DFT results

Compound & Symmetry & System & Method & Remark & Result \\
\hline
Cu4ZrSe4 & I-42m, tetragonal & - & DFT-r2SCAN & - & strongest infrared line wavenumber 297 1/cm; integrated molar absorption coefficient of the strongest IR band 306 km/mol; summed IR intensity ΣI_IR 580 km/mol; highest infrared-active longitudinal optical mode frequency 305 1/cm \\
NdBi2O4I & P4/mmm & at 600 K & DFT-r2SCAN & - & median velocity of phonons carrying heat along the best-conducting direction 1.6 km/s; median relaxation time of heat-carrying phonons along the highest-κ direction 4.1 ps \\
Ag2CuPTe4 & I-4, tetragonal & - & r2SCAN+rVV10 & - & average phonon frequency of the Ag atoms 79 1/cm; average phonon frequency of the Cu atoms 134 1/cm; average phonon frequency of the P atoms 280 1/cm; average phonon frequency of the Te atoms 107 1/cm \\
Cd2UO5 & C2/c, monoclinic & electron carriers & r2SCAN + spin-orbit coupling & The electrons are so heavy that they may hop rather than move in bands, which the calculation assumes & Seebeck coefficient S at T = 600 K and doping concentration 1e+18 cm⁻³ -816 uV/K; Seebeck coefficient S at T = 600 K and doping concentration 1e+19 cm⁻³ -618 uV/K; Seebeck coefficient S at T = 600 K and doping concentration 1e+20 cm⁻³ -419 uV/K; Seebeck coefficient S at T = 600 K and doping concentration 1e+21 cm⁻³ -216 uV/K \\
MnOF & Imma, orthorhombic & - & r2SCAN+U & - & vibrational contribution to the free energy at 50 K 63 meV atom⁻¹; vibrational contribution to the free energy at 100 K 61 meV atom⁻¹; vibrational contribution to the free energy at 200 K 52 meV atom⁻¹; vibrational contribution to the free energy at 298 K 35 meV atom⁻¹; vibrational contribution to the free energy at 600 K -54 meV atom⁻¹; vibrational contribution to the free energy at 1000 K -228 meV atom⁻¹ \\
chalcopyrite ZnGeP2 & - & - & DFT-r2SCAN & - & 298 K rms displacement ⟨u_c²⟩^(1/2) of zinc atoms 0.094 Å; √⟨u_⊥c²⟩ of Zn at 298 K 0.093 Å; 298 K rms displacement ⟨u_c²⟩^(1/2) of germanium atoms 0.077 Å; √⟨u_⊥c²⟩ of Ge at 298 K 0.079 Å; 298 K rms displacement ⟨u_c²⟩^(1/2) of phosphorus atoms 0.080 Å; √⟨u_⊥c²⟩ of P at 298 K 0.080 Å \\
Sr5V3O13 & P6_3/m, hexagonal & - & DFT-r2SCAN & without LO-TO splitting & highest optical phonon frequency at Γ 903 1/cm \\
Ca2ZnAsP & Cmc2_1, orthorhombic & calculated at 600 K & DFT-r2SCAN & - & upper cut-off frequency enclosing 50% of the integrated spectral thermal conductivity κ(ω) for 100 nm grains 66 1/cm; upper cut-off frequency enclosing 90% of the integrated spectral thermal conductivity κ(ω) for 100 nm grains 173 1/cm \\